Formula & Symmetry & Method & ω$_{LO}$,max [cm-1] \\
\hline
O$_6$Sr$_2$VW & C2/m & r²SCAN+U and HSE06 & 775 \\
K$_2$O$_{12}$P$_4$Sr & I$\bar{4}$ & DFT (r2SCAN) & 1329 \\
ordered Mg$_{2.5}$Zn$_{0.5}$N$_2$ & Pmmn & DFT (r2SCAN) & 686 \\
N$_4$SiSnZn$_2$ & I$\bar{4}$ & DFT (r2SCAN) & 882 \\
α-La$_2$S$_3$ & - & r²SCAN and r²SCAN+rVV10 & 318 \\
IrNa$_4$O$_4$ & I4/m & r²SCAN and HSE06 & 697 \\
Cu$_2$HgI$_4$ & P$\bar{4}$2m & r²SCAN and r²SCAN+rVV10 & 144 \\
Ba$_2$HoInSe$_5$ & Cmc2$_1$ & r²SCAN and r²SCAN+rVV10 & 251 \\
P$_4$RuSi$_4$ & P1 & DFT (r2SCAN) & 534 \\
Bi$_4$Mg$_5$Sr & P$\bar{3}$m1 & r²SCAN and r²SCAN+rVV10 & 243 \\
Bi$_2$O$_9$SrTa$_2$ & Cmc2$_1$ & r²SCAN and r²SCAN+rVV10 & 950 \\
NbO2 & P21/c & DFT (r2SCAN) & 745 \\
ZnTiNb2O8 & P2 & DFT (r2SCAN) & 850 \\
HLiMnO$_5$S & P2$_1$/c & r²SCAN+U and HSE06 & 3590 \\
Ba2LaNbO6 & C2/m & DFT (r2SCAN) & 664 \\
Cs$_2$Hg$_3$S$_8$Sn$_2$ & P$\bar{1}$ & r²SCAN and r²SCAN+rVV10 & 371 \\
Pb(OH)Br & Pnma & DFT (r2SCAN) & 3739 \\
AgNaO & I4/mmm & DFT (r2SCAN) & 551 \\
CuO$_{14}$S$_2$Te$_2$Y$_2$ & P$\bar{1}$ & r²SCAN and HSE06 & 1252 \\
Na3LiP2O7 & C2221 & DFT (r2SCAN) & 1199 \\
N$_2$O$_3$ & P2$_1$2$_1$2$_1$ & r²SCAN and r²SCAN+rVV10 & 1979 \\
B$_6$Ba$_2$MnO$_{12}$ & R$\bar{3}$ & r²SCAN+U and HSE06 & 1531 \\
Ge2SeS & P21/m & r²SCAN and r²SCAN+rVV10 & 317 \\
FeH$_{10}$N$_4$O$_8$S$_2$ & P$\bar{1}$ & r²SCAN+U+rVV10 and HSE06 & 3468 \\
F$_6$SrZn$_2$ & P$\bar{3}$1m & DFT (r2SCAN) & 465 \\
CaAg2O4 & I41/a & DFT (r2SCAN) & 651 \\
MnO$_8$PbS$_2$ & P4$_3$2$_1$2 & r²SCAN+U and HSE06 & 1221 \\
PdSiTe$_3$ & C2/m & r²SCAN and r²SCAN+rVV10 & 389 \\
Ba$_2$O$_8$Ru$_3$ & C2/m & r²SCAN and HSE06 & 670 \\
CrVO4-type O$_4$PV & Cmcm & PBEsol+U & 1143 \\
Y2In2SeS3 & P3m1 & r²SCAN and r²SCAN+rVV10 & 305 \\
rhombohedral BS & - & r²SCAN and r²SCAN+rVV10 & 707 \\